Simulation summary

- monoclinic hafnium zirconate (HfZrO₄) in Pc, defect pair of a tantalum-on-hafnium substitution and an aluminum-on-hafnium substitution, compositionally ordered alloy: HSE06 transition level above valence band (+1/0) 0.90 eV, transition level below conduction band (+1/0) 4.69 eV, transition level above valence band (0/-1) 4.94 eV, transition level below conduction band (0/-1) 0.65 eV, transition level above valence band (-1/-2) 5.20 eV, transition level below conduction band (-1/-2) 0.39 eV